{"formula": "Na2YBiO4", "sg": "P2/m", "xc": "rev-vdW-DF2", "remark": "without LO-TO splitting", "top zone-centre optical mode [cm⁻¹]": 466}
{"formula": "Mg3S2Se2Te2Zn3", "sg": "P1", "xc": "DFT (r2SCAN)", "density [g/cm³]": 4.086, "average nearest-neighbour interatomic distance [angstrom]": 2.455, "unit-cell parameter a [angstrom]": 7.164, "lattice parameter b [angstrom]": 7.165, "cell length c [angstrom]": 7.199, "mean nearest-neighbour (NN) distance of zinc for a coordination number of 4 [angstrom]": 2.497}
{"formula": "S4SiZn2", "sg": "Fd-3m", "xc": "DFT-PBEsol", "linear birefringence (e-ray index minus o-ray index)": 0.000}
{"formula": "L12 AgPt3", "sg": "Pm-3m", "case": "+2% strain along [110], no Poisson relaxation", "xc": "PET-OMat-S (machine-learned potential)", "lowest optical phonon frequency at Γ (imaginary shown as negative) [cm⁻¹]": 101.9}
{"formula": "AlAs2In5Sb4", "sg": "P3m1", "xc": "DFT-PBEsol", "formation energy [eV/atom]": -0.10}
{"formula": "cesium gold hydride Cs2AuH5", "sg": "I4mm", "xc": "hybrid DFT (HSE06)", "calculated band-gap energy [eV]": 2.28}
{"formula": "NiPtBi2 intermetallic", "sg": "P-3m1", "xc": "DFT (LDA)", "cell volume per atom [Å3/atom]": 20.4}
{"formula": "Sc4CS2", "sg": "Cmmm", "case": "on the lattice of Y4CS2", "xc": "optB88-vdW", "density of electronic states g(E) within roughly 0.2 eV on either side of the Fermi level [states/eV per atom]": 0.826}
{"formula": "ScInN2", "sg": "I41/amd", "case": "+0.75% biaxial strain in the (001) plane", "xc": "DFT (r2SCAN)", "calculated lowest direct bandgap [eV]": 2.171}
{"formula": "ordered Zr2Sn0.25Ge0.75", "sg": "I4mm", "xc": "DFT-PBEsol", "incompressibility [GPa]": 120}
{"formula": "indium gallium nitride In2GaN3", "sg": "P-3m1", "case": "uniaxially strained by +0.75% along [0001]", "xc": "DFT (LDA)", "strain energy Es [meV atom⁻¹]": 0.602, "uniaxial stress (tension positive) [GPa]": 2.768}
{"formula": "Ga5P4Sb", "sg": "Imm2", "xc": "PET-OMAD-S (machine-learned potential)", "lowest optical phonon frequency at Γ (imaginary shown as negative) [cm⁻¹]": 59.11}